{"formula": "Si vacancy with added 3 H near the interface of SiO2 on the polar faces of 4H-SiC", "case": "0.7 Å into the 4H-SiC from its (0001) silicon-face interface with SiO2 (interface 1)", "xc": "r²SCAN", "remark": "one site in one model; this method missed its lab check", "C–H bond length in charge state 0 [angstrom]": 1.093, "ν̃_harm(C-H), charge state 0 [cm-1]": 3062, "anharmonically corrected C-H stretching frequency, q = 0 [cm-1]": 2937, "harmonic C-D stretch wavenumber at charge state 0 [cm-1]": 2248, "anharmonic C-D LVM wavenumber, q = 0 [cm-1]": 2181}